Simulation summary

Crystal & Space group & Case & Functional & Remark & Result \\
\hline
(101) MoIr5Al4 surface & P4/mmm, No. 123 & film thickness 11.4 Å & DFT-PBEsol & - & calculated band gap 0.0 eV \\
BaPtZnIn & R3m & - & DFT-PBEsol & - & lowest optical phonon at the zone centre (negative if imaginary) 62.29 cm⁻¹ \\
Ge5Si & P-62m & (10-11) surface, 8.8 Å film, hydrogen-capped & hybrid DFT (HSE06) & - & electron affinity 3.0 eV \\
(010) Y2ScAlO6 surface & P21/c, No. 14 & film thickness 8.3 Å & WC & doubtful: it includes the strain energy of another functional's geometry & surface energy 1.5 J/m² \\
(010) Mg3PdAu surface & Cmcm, No. 63 & film thickness 7.9 Å & hybrid DFT (HSE06) & - & calculated band gap 0.0 eV \\
Cs4CuNi3As4 & P1, No. 1 & - & r²SCAN+rVV10 & - & density of states within about 0.4 eV of the Fermi level 0.589 states/eV per atom \\
Y8C3NSe4 & R-3m, No. 166 & tellurium dopant on a selenium site (site 1 of 2), 1 out of 8 & PET-OMat-S (machine-learned potential) & - & substitution energy 1.5 eV \\
Mg4Pt5Al & P4/mmm, No. 123 & neutral magnesium-on-aluminum antisite defect, 40-atom supercell, elemental reference states & DFT (r2SCAN) & - & formation energy 0.3 eV \\
LiCa2TcH6 & Fm-3m, No. 225 & neutral hydrogen monovacancy, supercell of 40 atoms & r²SCAN+rVV10 & - & net spin moment of the cell 1 μB; largest spin moment on one atom 0.096 μB \\
NbMo15 & Pm-3m, No. 221 & - & optPBE-vdW & - & density of states within about 0.4 eV of the Fermi level 0.630 states/eV per atom \\
(001) V11Mo surface & Immm, No. 71 & film thickness 19.0 Å & vdW-DF3-opt2 & - & density of states within about 0.2 eV of the Fermi level 1.596 states/eV per atom \\
(001) MnP-type RhSb surface & - & film thickness 12.6 Å & DFT (r2SCAN) & - & mean distance to the nearest neighbour 2.597 Å; distance between the film's outermost nuclei 11.79 Å; shortest distance between two atoms 2.555 Å \\
HfZrGe2 & Pmc21, No. 26 & gallium dopant on a germanium site (next to 2 Ge, 4 Hf and 3 Zr), 1 out of 16 & DFT (r2SCAN) & - & lattice constant a 3.900 Å; lattice constant b 5.377 Å; lattice constant c 7.049 Å; mean distance from the doped site to its 9 nearest neighbours 2.779 Å; change in volume per atom 0.022 % \\
La3YPt8 & Cm, No. 8 & nickel dopant on a platinum site (site 1 of 4), 1 out of 24 & hybrid DFT (HSE06) & - & density of states within about 0.4 eV of the Fermi level 0.362 states/eV per atom \\
(001) CrCu8 surface & I4/mmm, No. 139 & film thickness 7.3 Å & HSEsol & - & density of states within about 0.2 eV of the Fermi level 0.265 states/eV per atom; spin polarisation near the Fermi level -3.10 %; largest spin moment on one atom 4.111 μB \\
(010) NbW2Mo3 surface & Cmmm, No. 65 & film thickness 19.0 Å & hybrid DFT (HSE06) & - & work function 3.7 eV \\
AgTl2CrCl6 & C2/m & - & r²SCAN+rVV10 & - & largest spin moment on one atom 2.837 μB \\
HfAuAl & P-62m, No. 189 & - & MACE-MPA-0 (machine-learned potential) & - & formation energy -0.6 eV per atom \\
I & C2, No. 5 & neutral monovacancy (site 3 of 4), supercell of 24 atoms & rVV10 & - & net spin moment of the cell 0.981 μB; largest spin moment on one atom 0.111 μB \\
MoPt2 & Immm & (001) surface, 16.5 Å film & r²SCAN+rVV10 & doubtful: it includes the strain energy of another functional's geometry & surface energy 2.8 J/m² \\
(100) SrCu2AsSb surface & P4/nmm, No. 129 & film thickness 8.8 Å & SevenNet-0 (machine-learned potential) & - & surface energy 0.5 J/m² \\
Pt5GaBi & P4/mmm, No. 123 & tin dopant on a bismuth site, 1 out of 4 & N12 & - & density of states within about 0.4 eV of the Fermi level 0.413 states/eV per atom \\
(110) NaCl-type PuBi surface & - & film thickness 13.4 Å & PET-OMat-S (machine-learned potential) & not the ground state & surface energy 0.8 J/m² \\
ScIrCoGa & F-43m, No. 216 & - & DFT (r2SCAN) & - & lattice constant a 6.090 Å \\